Simulation summary

formula; symmetry; case; theory; volume [Å³ per atom]
monoclinic GaIn2BN4; Cm; under 4 GPa; SevenNet-l3i5 (machine-learned potential); 12.0
rhombohedral ordered Mg0.5Zn0.5O; R-3m; -; CHGNet 0.3.0 (machine-learned potential); 9.9
cubic ordered HgSe0.75S0.25; P-43m; under biaxial strain of +2.4% in the (001) plane; DFT (PBEsol); 28.4
orthorhombic KMnInF6; Imma; -; PBE+U; 19.0
tetragonal SrHfBi2Sb4; P4/mmm; under 3 GPa; DFT (PBEsol); 26.0
hexagonal KCo2Zn9; P6/mmm; under 9 GPa; AM05; 13.4
In2GaAl2As5; Imm2; -; PET-OMat-S (machine-learned potential); 25.8
hexagonal WCr3N4; P-6m2; under biaxial strain of -1.6% in the (11-20) plane; SevenNet-0 (machine-learned potential); 8.9
orthorhombic Tl5RbCl5Br; Pmmm; under biaxial strain of -0.8% in the (001) plane; DFT (PBE); 35.7
Nb2C; P-3m1; +1% biaxial strain in the (0001) plane; MACE-MPA-0 (machine-learned potential); 14.2
orthorhombic ordered Si2.5Ge0.5C2; Imm2; ε_[010] = -2%, uniaxial; DFT (PBEsol); 11.8
trigonal In3P2As; P3m1; P3m1 ordering, 33% unlike pairs; DFT-LDA; 25.7
orthorhombic CaNiSnO4; Pnma; -; PBE+U; 13.5
rhombohedral ordered In0.75Ga0.25N; R3m; -; DFT (PBEsol); 14.5
Ti2CS2; I4/mmm; -; PBE+D3(BJ); 16.6
hexagonal Co2CO; P-6m2; -; DFT (PBE); 8.4